## SiCl3CH3 adsorbed on the (111) facet of CoSi2 with Si as the terminating layer
detailed balance with unit sticking on optB88-vdW//rev-vdW-DF2 results
remark: the same calculation in rev-vdW-DF2 missed its lab check on binding energies
log10 of the desorption rate constant in s⁻¹ (200 °C): 11.1
log10 of the desorption rate constant in s⁻¹ (300 °C): 11.9
log10 of the desorption rate constant in s⁻¹ (400 °C): 12.4

## CH2NH adsorbed on the Pt(111) surface
detailed balance with unit sticking on r²SCAN+rVV10//rev-vdW-DF2 results
remark: the same calculation in rev-vdW-DF2 missed its lab check on binding energies
log10 of the desorption rate constant in s⁻¹ (200 °C): -1.3
log10 of the desorption rate constant in s⁻¹ (300 °C): 2.0
log10 of the desorption rate constant in s⁻¹ (400 °C): 4.4